First-principles data

At the DFT (r2SCAN) level, a neutral C vacancy (site 2 of 3) in ZrTa4C5 (space group R-3m) (40-atom cell) shows a density of states within about 0.4 eV of the Fermi level of 0.304 states/eV per atom. According to DFT (PBEsol), rutile tin dioxide (100) (4.8 Å film) has an electron affinity of 6.3 eV. Experimentally, SnO2 (P42/mnm) has an electron affinity of 4.8 eV. At the DFT (r2SCAN) level, SiGeC$_2$ (space group P-4m2) shows a shear modulus (Hill average) of 179.1 GPa, a Young's modulus (Hill average) of 419.2 GPa, an energy of mixing from SiC and GeC in the F-43m structure of 8.886 meV/atom, a Poisson's ratio (Hill average) of 0.170, a longitudinal speed of sound in a polycrystal of 9.861 km/s and a transverse speed of sound in a polycrystal of 6.216 km/s. According to DFT (PBE), a neutral Te vacancy (V$_{\mathrm{Te}}$) (next to 3 Ge) in a sheet of GeSb$_2$Te$_4$ (GST124) (28-atom cell) has a computed widest gap near the Fermi level of 0.535 eV and a computed gap between filled and empty levels of 0.000 eV.